- Ti2Sn2S7Se (#156): rVV10 (remark: without LO-TO splitting) ω_max(Γ) 345 cm⁻¹
- MnFe4Ni3 (C2): PET-OMat-S (machine-learned potential) (remark: without LO-TO splitting) ω_max(Γ) 282 cm⁻¹